LaCl3(10-10), top La atom (originally bonded to 8 Cl) carrying 2 tfac (the surface has 2 Cl fewer; tfac = trifluoroacetylacetonate), 1.96 nm² cell by r2SCAN+rVV10 => Bader charge of the La atom 2.21 e, total Bader charge of the ligands -1.50 e, outward displacement of the La atom 0.12 Å, length of the La atom's shortest bond to the surface 2.92 Å, number of the La atom's remaining bonds to the surface 6